Computed values

## bare Cu(111), surface Cu atom (bonded to 9 Cu, and to Cl and Mo of the adsorbate; 0.2 Å above the adsorbate-free surface's top heavy atom; one of 2 alike) beside the adsorbed product of the step MoCl4* → MoCl3* + Cl* (earlier: MoCl5 dissociates at its bond to Cl), coverage 1.14 per nm²
r²SCAN on r²SCAN+rVV10 geometries results
remark: the product may have lower forms
ground-state partial charge on Cu from Bader analysis: 0.12 e
Bader charge on core-ionised Cu, counting the hole's positive charge: 0.62 e

## Si2Zr (Cmcm), copper diffusing by the vacancy mechanism, on Si's site, paired with a vacancy of Si, axes c < a < b
r²SCAN results
Bader charge of Cu in the lowest-energy configuration: -0.83 e
magnetic moment of Cu in the lowest-energy state: 0 μ_B
relaxation volume Ω_rel of the lowest-energy state: -4.7 Å³
d_min(Cu-Si) in the lowest-energy configuration: 2.28 angstrom
d_min(Cu-Zr) in the lowest-energy configuration: 2.74 angstrom